DFT-PBEsol gives the (110) surface of full-Heusler TiMn2Ge (Fm-3m) (8.2 Å film) (remark: doubtful) a magnetic moment of 0.70 μB/atom.
MACE-MPA-0 (machine-learned potential) gives a (100) slab of NiPt₂Zn (I4/mmm) (5.8-Å-thick slab) a surface energy of 1.70 J/m2.
MN15-L predicts that neutral Sc(Al) (site 2 of 2) in Al₂In₂N₅Sc (Cm) (cell size N_atoms = 30) has a computed widest gap near the Fermi level of 2.514 eV and a computed gap between filled and empty levels of 2.514 eV.
DFT (LDA) gives the (100) surface of SrRuAgP (P4/nmm) (4.0 Å film) a work function of 4.20 eV.
DFT-PBEsol predicts that Cd₈O₃S₂SeTe₂ (Pmm2) (remark: doubtful: the cell and its end members may not have kept one structure) has an energy of mixing from Cd8S5SeTe2 and Cd8O5SeTe2 in the Pmm2 structure of 34.92 meV/atom.
DFT-r2SCAN predicts that a (101̄1) slab of La₂Sr (P3̄m1) (12.4-Å-thick slab) has a work function of 2.66 eV.
r2SCAN+D3(BJ) gives HfS₂SeSnTe₃Zr (Cm) a volume of 28.6 Å³/atom.
rMS-RPBEl predicts that the (10-10) surface of CsBr (P63/mmc) (12.9 Å film) has an ionization potential of 4.70 eV. Experiment gives CsBr (Pm-3m) an ionisation energy of 7.29 eV (photoelectric threshold).
mBEEF gives Cd(Ag) in AgFe₂S₃ (Cmce) (on 1 of 4 sublattice sites) (remark: doubtful: it includes the strain energy of another functional's geometry) a substitution energy of -0.49 eV.
DFT (LDA) predicts that F₂O₃Sr₄ (C2/m) has an electron effective mass of 0.45 m_e.
DFT-PBEsol predicts that the (10-10) surface of AuCu3Sn4 (P-3m1) (10.8 Å film) (remark: doubtful) has a density of states within about 0.2 eV of the Fermi level of 0.459 states/eV per atom.
vdW-DF2 gives Au₆BiSn₂ (C2/c) (remark: doubtful: it includes the strain energy of another functional's geometry) a formation energy of 0.10 eV/atom.